amorphous In-Ga-Zn oxide (In:Ga:Zn = 3:1:2), O atom (bonded to 2 In and 2 Zn; 2.91 Å from the defect) at an O vacancy with one H 4.4 Å away (charge -1; as H on metal; the missing O was bonded to 3 In; the metals nearest to the vacant site are In at 1.5 Å, In at 2.2 Å, Ga at 2.5 Å, In at 2.7 Å and In at 3.5 Å) | DFT (r2SCAN) (remark: such values missed their lab check; a learned potential made the glass; it may ionize in a larger cell; metals trap two of the electrons, and in HSE06 such forms are almost never as stable as charge +1; includes a lasting rearrangement of the glass) | ¹⁷O C_Q -2.11 MHz | asymmetry parameter of the nuclear quadrupole interaction 0.12